H-passivated Si(100)-2×1 with each dimer atom bonded to one H, bis(cyclopentadienyl)dihydridomolybdenum adsorbed, 1.18 nm² supercell
functional: r²SCAN+rVV10
adsorption-induced change in cell dipole moment, positive with the positive end outward: -0.11 e Å
ΔZPE for adsorption: 0.01 eV
harmonic adsorption entropy at 250 °C and 1 bar: -173 J/(mol K)

amorphous SiO2 with a methylated surface, used as a model of SiOCH, having 2.8 Si-CH3 and 1.4 OH per square nanometer, tetrakis(ethylmethylamido)hafnium adsorbed, 1.45 nm² supercell
functional: r²SCAN+rVV10
remark: one patch of a glass that a learned potential made; the slab may have a lower form
adsorption-induced change in cell dipole moment, positive with the positive end outward: 0.39 e Å
ΔZPE for adsorption: 0.05 eV
harmonic adsorption entropy at 250 °C and 1 bar: -240 J/(mol K)

TiN(100) (clean surface), dicarbonyl(methylcyclopentadienyl)(nitrosyl)molybdenum adsorbed, 1.16 nm² supercell
functional: r²SCAN+rVV10
adsorption-induced change in cell dipole moment, positive with the positive end outward: -0.29 e Å
adsorption-induced work function change: 0.43 eV
ΔZPE for adsorption: 0.00 eV
harmonic adsorption entropy at 250 °C and 1 bar: -242 J/(mol K)

amorphous Al2O3 with 7.2 OH per nm², benzotriazole adsorbed, 1.11 nm² cell
functional: r²SCAN+rVV10
remark: includes a surface proton's move; one patch of a glass that a learned potential made; the slab has a lower form
adsorption-induced change in cell dipole moment, positive with the positive end outward: 0.52 e Å
ΔZPE for adsorption: 0.07 eV
harmonic adsorption entropy at 250 °C and 1 bar: -197 J/(mol K)

a-Ta2O5 (4.7 OH/nm²), (cyclopentadienyl)trimethoxohafnium adsorbed, 1.27 nm² supercell
functional: r²SCAN+rVV10
remark: includes a rearrangement of the surface; one patch of a glass that a learned potential made; the slab has a lower form
adsorption-induced change in cell dipole moment, positive with the positive end outward: 0.04 e Å
ΔZPE for adsorption: 0.19 eV
harmonic adsorption entropy at 250 °C and 1 bar: -318 J/(mol K)

bare Cu(111) surface, 1,3-diisopropylimidazol-2-ylidene adsorbed, 1.48 nm² supercell
functional: r²SCAN+rVV10
adsorption-induced change in cell dipole moment, positive with the positive end outward: 1.17 e Å
adsorption-induced work function change: -1.42 eV
ΔZPE for adsorption: -0.01 eV
harmonic adsorption entropy at 250 °C and 1 bar: -188 J/(mol K)

amorphous HfO2 with 6.7 OH per nm², 1,2,4-triazole adsorbed, 1.19 nm² cell
functional: r²SCAN+rVV10
remark: one patch of a glass that a learned potential made
adsorption-induced change in cell dipole moment, positive with the positive end outward: 0.08 e Å
ΔZPE for adsorption: 0.05 eV
harmonic adsorption entropy at 250 °C and 1 bar: -174 J/(mol K)

bare Mo(110) surface, benzotriazole adsorbed, 1.12 nm² supercell
functional: r²SCAN+rVV10
adsorption-induced change in cell dipole moment, positive with the positive end outward: 0.55 e Å
adsorption-induced work function change: -0.93 eV
ΔZPE for adsorption: -0.13 eV
harmonic adsorption entropy at 250 °C and 1 bar: -218 J/(mol K)

AlN(0001) with θ(NH2) = 0.75 and θ(NH3) = 0.25 per top-layer Al atom, dichlorobis(cyclopentadienyl)hafnium adsorbed, 1.00 nm² supercell
functional: r²SCAN+rVV10
remark: the polar slab has an unscreened field
adsorption-induced change in cell dipole moment, positive with the positive end outward: -0.28 e Å
ΔZPE for adsorption: 0.01 eV
harmonic adsorption entropy at 250 °C and 1 bar: -185 J/(mol K)

a-Si3N4 with 4.3 NH2/nm² and 4.3 NH/nm², PCl3 adsorbed, 1.16 nm² supercell
functional: r²SCAN+rVV10
remark: one patch of a glass that a learned potential made; the adsorbed molecule has a nearly broken bond; the slab has a lower form
adsorption-induced change in cell dipole moment, positive with the positive end outward: -0.95 e Å
ΔZPE for adsorption: 0.03 eV
harmonic adsorption entropy at 250 °C and 1 bar: -168 J/(mol K)

bare W(110), tris(cyclopentadienyl)lanthanum adsorbed, 1.13 nm² cell
functional: r²SCAN+rVV10
remark: crowded by its periodic images; the adsorbed molecule has a nearly broken bond
adsorption-induced change in cell dipole moment, positive with the positive end outward: 0.71 e Å
adsorption-induced work function change: -1.14 eV
ΔZPE for adsorption: -0.14 eV
harmonic adsorption entropy at 250 °C and 1 bar: -223 J/(mol K)

bare Ru(0001) surface, H2O adsorbed on a full inhibitor layer of (dimethylamino)trimethylsilane (bound by SiMe3(NMe2) → SiC5H14N* + ½ H2; 1.9 per nm²), 1.57 nm² supercell
functional: r²SCAN+rVV10
adsorption-induced change in cell dipole moment, positive with the positive end outward: 0.03 e Å
adsorption-induced work function change: -0.05 eV
ΔZPE for adsorption: 0.07 eV
harmonic adsorption entropy at 250 °C and 1 bar: -140 J/(mol K)

amorphous MoO3 with 4.1 OH per nm² (a model of molybdenum's native oxide), bis(acetylacetonato)dicarbonylruthenium adsorbed, 1.46 nm² cell
functional: r²SCAN+rVV10
remark: one patch of a glass that a learned potential made
adsorption-induced change in cell dipole moment, positive with the positive end outward: 1.03 e Å
ΔZPE for adsorption: 0.03 eV
harmonic adsorption entropy at 250 °C and 1 bar: -229 J/(mol K)

dimerized (100) face of Si0.5Ge0.5 (2×1 reconstruction, every dimer atom singly Cl-terminated), PCl3 adsorbed, 1.22 nm² supercell
functional: r²SCAN+rVV10
remark: one random arrangement of the alloy
adsorption-induced change in cell dipole moment, positive with the positive end outward: -0.15 e Å
ΔZPE for adsorption: 0.01 eV
harmonic adsorption entropy at 250 °C and 1 bar: -149 J/(mol K)

bare Co(0001) surface, isopropoxodimethylaluminium adsorbed, 0.84 nm² supercell
functional: r²SCAN+rVV10
adsorption-induced change in cell dipole moment, positive with the positive end outward: 0.43 e Å
adsorption-induced work function change: -0.90 eV
ΔZPE for adsorption: -0.02 eV
harmonic adsorption entropy at 250 °C and 1 bar: -198 J/(mol K)

amorphous WO3, OH coverage 4.1 nm⁻² (native WOx model), (dimethylamino)trimethylsilane adsorbed, 1.46 nm² supercell
functional: r²SCAN+rVV10
remark: one patch of a glass that a learned potential made
adsorption-induced change in cell dipole moment, positive with the positive end outward: 0.56 e Å
ΔZPE for adsorption: 0.12 eV
harmonic adsorption entropy at 250 °C and 1 bar: -219 J/(mol K)